Simulation summary

Si on Hf's site next to Ta on Hf's site in monoclinic HfO2 (P21/c) (charge 0, spin 1/2, about C1 symmetry, nucleus: Si with 3 O at 1.67 to 1.70 Å, part of the defect and with the most spin) was studied in r2SCAN on HSE06 geometries, where its integrated spin magnetization in the atom's Voronoi volume equals 0.603 electrons.
Cd on Si's site in zinc-blende SiGe (F-43m) (an ordered alloy, charge 0, spin 1, about C3v symmetry, nucleus: Cd with 4 Ge at 2.50 to 2.60 Å, part of the defect, 2.6 Å from the atom with the most spin) was studied in r2SCAN on HSE06 geometries (remark: the ground state is unsure; probably depends on the cell's size), where its integrated spin magnetization in the atom's Voronoi volume equals 0.171 electrons.
The Mg_Ga-Mg_Ga complex in zinc-blende GaP (charge -1, spin 1/2, about C2v symmetry, nucleus: Ga with 4 P at 2.35 to 2.37 Å, 5.97 Å from the atom with the most spin, mean of 2 alike) was studied in HSE06 (remark: probably depends on the cell's size), where its integrated spin magnetization in the atom's Voronoi volume equals 0.010 electrons, its integrated s spin density inside the atomic PAW sphere equals -0.001 electrons, its site-projected net spin of p character (PAW sphere) equals 0.009 electrons and its atomic d spin population ρ_d (PAW sphere) equals 0.004 electrons.
Hf on In's site next to interstitial O in bixbyite In2O3 (Ia-3) (charge 0, spin 1/2, on the In site with 6 O at a mean 2.19 Å, about C1 symmetry, nucleus: Hf with 7 O at 2.01 to 2.21 Å, part of the defect, 2.01 Å from the atom with the most spin) was studied in r2SCAN on HSE06 geometries (remark: this charge is never the stable one), where its integrated spin magnetization in the atom's Voronoi volume equals -0.017 electrons.
Within HSE06, Au_Ti in tetragonal TiSrO₃ (charge -2, spin 1/2, about C1 symmetry, nucleus: Ti with 6 O at 1.84 to 2.09 Å, 3.92 Å from the atom with the most spin) (remark: this charge is never the stable one; some of the distortion may be the host's own) is found to have an integrated spin magnetization in the atom's Voronoi volume of 0.021 electrons, an integrated s spin density inside the atomic PAW sphere of 0.002 electrons, a site-projected net spin of p character (PAW sphere) of 0.004 electrons and an atomic d spin population ρ_d (PAW sphere) of 0.021 electrons.
La on Hf's site next to Ti on Hf's site in HfZrO4 (Pc) (polar orthorhombic phase, Hf and Zr in alternate (001) planes, charge 0, spin 1/2, about C1 symmetry, nucleus: Zr with 7 O at 2.03 to 2.24 Å, 3.21 Å from the atom with the most spin) was studied in PBEsol on HSE06 geometries (remark: a lower, rearranged state exists), where its integrated spin magnetization in the atom's Voronoi volume equals -0.004 electrons.
Within PBEsol on HSE06 geometries, the Hf_La-F_O complex in hexagonal La₂O₃ (charge -1, spin 1/2, on the O site with 6 La at a mean 2.73 Å, about C1 symmetry, nucleus: La with 7 O at 2.30 to 2.90 Å, 3.7 Å from the atom with the most spin) (remark: the cell is far too small for this state) is found to have an integrated spin magnetization in the atom's Voronoi volume of 0.085 electrons.
As_In in zinc-blende InP (charge +1, spin 1/2, about Td symmetry, nucleus: In with 4 P at 2.56 to 2.57 Å, 6.5 Å from the atom with the most spin, mean of 12 alike) was studied in HSE06, where its integrated spin magnetization in the atom's Voronoi volume equals 0.002 electrons and its site-projected net spin of p character (PAW sphere) equals 0.002 electrons.
Moᵢ in 4H-SiC (P6₃mc, No. 186) (4H polytype, charge +2, spin 1, about Cs symmetry, nucleus: Si with 4 C at 1.86 to 1.88 Å, 3.97 Å from the atom with the most spin) was studied in PBEsol on HSE06 geometries (remark: the ground state is unsure), where its integrated spin magnetization in the atom's Voronoi volume equals 0.013 electrons.
Within r2SCAN on HSE06 geometries, the Sn_Ga-Fe_Ga complex in β-Ga₂O₃ (charge +1, spin 5/2, on the Ga site with 6 O at a mean 2.00 Å and the Ga site with 6 O at a mean 2.00 Å, about C1 symmetry, nucleus: Fe with 6 O at 1.93 to 2.18 Å, part of the defect and with the most spin) is found to have an integrated spin magnetization in the atom's Voronoi volume of 4.190 electrons.
The Mn_Ga-F_N complex in wurtzite GaN (P6₃mc, No. 186) (charge +1, spin 5/2, about Cs symmetry, nucleus: F with 3 Ga at 2.14 to 2.22 Å and 1 Mn at 2.29 Å, part of the defect, 2.29 Å from the atom with the most spin) was studied in HSE06, where its integrated spin magnetization in the atom's Voronoi volume equals 0.060 electrons, its integrated s spin density inside the atomic PAW sphere equals 0.003 electrons and its site-projected net spin of p character (PAW sphere) equals 0.020 electrons.
Cr on Sn's site in rutile SnO2 (P42/mnm) (charge +2, spin 1, about C2v symmetry, nucleus: Cr with 6 O at 1.67 to 2.26 Å, part of the defect and with the most spin) was studied in HSE06, where its integrated spin magnetization in the atom's Voronoi volume equals 1.190 electrons, its integrated s spin density inside the atomic PAW sphere equals 0.008 electrons, its site-projected net spin of p character (PAW sphere) equals 0.010 electrons and its atomic d spin population ρ_d (PAW sphere) equals 1.185 electrons.